First-principles data

Q: What does r2SCAN meta-GGA give for tetragonal Pd-Cu-Zn compound Pd₃Cu₂Zn (P4/mmm, No. 123)?
A: The quadrupole coupling size (Zn) is 1.56 MHz and the highest NQR line (Zn) is 0.467 MHz.

Task: estimate the r2SCAN meta-GGA result for orthorhombic ordered Zr₁.₅Ti₀.₅Zn (Cmmm, No. 65).
Answer: quadrupole coupling size (Zn) 4.35 MHz and highest NQR line (Zn) 1.24 MHz

Q: What does r2SCAN meta-GGA give for Hf3Cu2Zn3 (P-62m)?
A: The quadrupole coupling size (Cu) is 0.552 MHz, the highest NQR line (Cu) is 0.276 MHz, the field gradient Vzz (Zn) is -3.91 ×10²¹ V/m², the field gradient's asymmetry (Zn) is 0.65, the quadrupole coupling size (Zn) is 11.5 MHz and the highest NQR line (Zn) is 3.23 MHz.

Task: estimate the r2SCAN+rVV10 result for InAlAs2 (R3m).
Answer: quadrupole coupling size (Al) 0.951 MHz and highest NQR line (Al) 0.285 MHz

Task: estimate the r2SCAN meta-GGA result for rutile germanium dioxide (P4₂/mnm, No. 136).
Answer: quadrupole coupling size (O) 8.07 MHz and highest NQR line (O) 2.42 MHz

Q: What does r2SCAN meta-GGA give for SrAt2·2H2O (C2/c)?
A: The quadrupole coupling size (O) is 8.18 MHz, the highest NQR line (O) is 2.23 MHz, the field gradient Vzz (At) is -13.8 ×10²¹ V/m² and the field gradient's asymmetry (At) is 0.96.

Task: estimate the r2SCAN meta-GGA result for monoclinic LaMgO₆SrTa (Pc, No. 7).
Answer: quadrupole coupling size (La) 51.9 MHz, highest NQR line (La) 10.9 MHz, field gradient Vzz (Mg) 0.111 ×10²¹ V/m², field gradient's asymmetry (Mg) 0.19, quadrupole coupling size (Mg) 0.532 MHz and highest NQR line (Mg) 0.159 MHz

Task: estimate the r2SCAN meta-GGA result for tetragonal ordered Hf₀.₅Zr₄.₅Al (P4/mmm, No. 123).
Answer: quadrupole coupling size (Al) 1.22 MHz and highest NQR line (Al) 0.367 MHz

Q: What does r2SCAN meta-GGA give for CaMgO2 (Pmmn)?
A: The quadrupole coupling size (Mg) is 7.53 MHz and the highest NQR line (Mg) is 2.17 MHz.

Task: estimate the r2SCAN meta-GGA result for tetragonal Ir-Pt-Zn-Al compound IrPtZnAl (P4mm, No. 99).
Answer: quadrupole coupling size (Al) 0.770 MHz and highest NQR line (Al) 0.231 MHz

Task: estimate the r2SCAN meta-GGA result for rhombohedral HfK₂O₁₂Te₃ (R3̄m, No. 166).
Answer: quadrupole coupling size (Hf) 637 MHz, highest NQR line (Hf) 137 MHz, field gradient Vzz (Te) -17.7 ×10²¹ V/m² and field gradient's asymmetry (Te) 0.27

Task: estimate the r2SCAN meta-GGA result for trigonal potassium praseodymium chromium oxide (KPrCr₂O₈) (P3̄m1, No. 164).
Answer: quadrupole coupling size (Cr) 2.90 MHz and highest NQR line (Cr) 1.45 MHz

Q: What does r2SCAN meta-GGA give for LaCuPF (P4/nmm)?
A: The quadrupole coupling size (Cu) is 1.31 MHz, the highest NQR line (Cu) is 0.656 MHz, the field gradient Vzz (P) is 0.75 ×10²¹ V/m², the field gradient's asymmetry (P) is 0.00, the field gradient Vzz (F) is 1.74 ×10²¹ V/m² and the field gradient's asymmetry (F) is 0.00.

Q: What does r2SCAN meta-GGA give for tetragonal Sc-Ta-Pd compound Sc₂TaPd₉ (P4/mmm, No. 123)?
A: The quadrupole coupling size (Ta) is 313 MHz and the highest NQR line (Ta) is 67.2 MHz.

Q: What does r2SCAN+U give for trigonal potassium sodium neptunium chloride (KNaNpCl₆) (P3̄1c, No. 163)?
A: The quadrupole coupling size (Na) is 0.335 MHz, the highest NQR line (Na) is 0.168 MHz, the field gradient Vzz (Cl) is 5.03 ×10²¹ V/m², the field gradient's asymmetry (Cl) is 0.47, the quadrupole coupling size (Cl) is 9.93 MHz and the highest NQR line (Cl) is 5.14 MHz.

Task: estimate the r2SCAN meta-GGA result for monoclinic barium copper iridium oxide (BaCuIrO₆) (C2, No. 5).
Answer: quadrupole coupling size (Cu) 82.1 MHz and highest NQR line (Cu) 41.1 MHz